Calculated properties

Formula, Case, Theory, Remark, Result
CH3CH2CH2CH2(ads) → CH3CH2CH2CH(ads) + H(ads) on Al/Cu-terminated η2-CuAl(001) in the b < c < a axis setting, -, r²SCAN+rVV10//rev-vdW-DF2, not checked against measurements, ΔE of reaction with adsorbates at infinite separation 0.72 eV
Ge(111) whose top-layer Ge atoms each carry one H, "etch step (*Ge)SiCl3 + Cl(g) → *Ge• + SiCl4(g) (Cl• breaking the last Si-Ge back bond, from the Si side), surface unit cell of 1.25 nm²", HSE06-D3(BJ)//r²SCAN+rVV10, not checked against measurements; without the halogen atom's spin-orbit coupling, "overall reaction energy at the most favorable site found, separated reactants to separated products -1.42 eV"